Calculated properties

With HSE06, we obtain for Bi₂WO₆ in Pca2₁, #29 an electronic permittivity of 5.37, a refractive index of 2.32, a birefringence of 0.045, a reflectance below the gap of 0.158 and an electronic polarisability of 17.7 Å³ per formula unit.
Calculations on Cs₃AlGe₂O₇ in C2/c, #15 with r2SCAN yield a mean phonon frequency (Cs) of 62 cm-1, a mean phonon frequency (Al) of 479 cm-1, a mean phonon frequency (Ge) of 295 cm-1 and a mean phonon frequency (O) of 438 cm-1.
Calculations on HgIn₆Te₄ in P1̄, #2 with r2SCAN+rVV10 yield a nearest neighbours (Hg–In) of 2.91 Å and a nearest neighbours (In–Te) of 3.00 Å.
With r2SCAN, we obtain for Fe₂Al₉ in P2₁/c, #14 a mean phonon frequency (Fe) of 246 cm-1 and a mean phonon frequency (Al) of 247 cm-1.
With r2SCAN+SOC, we obtain for CB electrons in CdCl2-type CdBr₂ a Seebeck coefficient at 600 K (doping 1e+18 per cm³) of -426 μV/K, a Seebeck coefficient at 600 K (doping 1e+19 per cm³) of -234 μV/K and a Seebeck coefficient at 600 K (doping 1e+20 per cm³) of -84 μV/K.
Calculations on electrons in Ba(BF4)2 in C2/m with HSE06+SOC yield a Seebeck coefficient at 300 K (doping 1e+18 per cm³) of -485 μV/K, a Seebeck coefficient at 300 K (doping 1e+19 per cm³) of -290 μV/K, a Seebeck coefficient at 300 K (doping 1e+20 per cm³) of -120 μV/K and a Seebeck coefficient at 300 K (doping 1e+21 per cm³) of -40 μV/K.
With HSE06+SOC, we obtain for p-type carriers in Rb₂HgSnTe₄ in I4̄2m, #121 a Seebeck coefficient at 300 K (doping 1e+18 per cm³) of 513 μV/K, a Seebeck coefficient at 300 K (doping 1e+19 per cm³) of 322 μV/K, a Seebeck coefficient at 300 K (doping 1e+20 per cm³) of 165 μV/K and a Seebeck coefficient at 300 K (doping 1e+21 per cm³) of 48 μV/K.
With r2SCAN, we obtain for CdP4 in P21/c (at 300 K) a lattice thermal conductivity (a) of 0.83 W/(m K), a lattice thermal conductivity (b) of 1.5 W/(m K) and a lattice thermal conductivity (c) of 1.3 W/(m K).
With r2SCAN, we obtain for SrPd₂P₂ in I4/mmm, #139 a percent change of axes for 1 percent of volume (a) of 0.37 and a percent change of axes for 1 percent of volume (c) of 0.26.
Calculations on CB electrons in CdCl₂ in R3̄m, #166 with r2SCAN+SOC yield a Seebeck coefficient at 900 K (doping 1e+18 per cm³) of -515 μV/K, a Seebeck coefficient at 900 K (doping 1e+19 per cm³) of -319 μV/K and a Seebeck coefficient at 900 K (doping 1e+20 per cm³) of -141 μV/K.
Calculations on GaAlTeO₆ in P4₂nm, #102 with r2SCAN yield an electronic permittivity of 3.79, an ionic permittivity of 7.03, a refractive index of 1.95, a birefringence of 0.077, a reflectance below the gap of 0.103 and an electronic polarisability of 10.3 Å³ per formula unit.
Calculations on Sc₂RuIn in P4/mmm, #123 with r2SCAN yield a phonon energy below which half of the resistivity at 77 K lies of 11 meV.
Calculations on Li₂CoW₂O₈ in P1̄, #2 with r2SCAN+U yield a rms displacement along one axis at 298 K (Li) of 0.116 Å, a rms displacement along one axis at 298 K (Co) of 0.075 Å, a rms displacement along one axis at 298 K (W) of 0.062 Å and a rms displacement along one axis at 298 K (O) of 0.081 Å.
With r2SCAN, we obtain for Cu₂ZnSiSeS₃ in Cm, #8 an energy above hull of 10 meV/atom, a cohesive energy of 3.79 eV/atom and a density of 4.41 g/cm³.
With r2SCAN, we obtain for the As(3d) photoemission peak of stibioclaudetite (SbAsO₃) in P2₁/c, #14 (reference: arsenic, in space group 166) a binding energy from the valence band top of 41.86 eV, a binding energy shift of 0.16 eV, an initial state part of the shift of -1.40 eV and a screening part of the shift of 1.57 eV.
Calculations on Mg3Se2S in Immm with HSE06 yield an electronic permittivity of 5.56, a refractive index of 2.36, a birefringence of 0.004, a reflectance below the gap of 0.164 and an electronic polarisability of 16.9 Å³ per formula unit.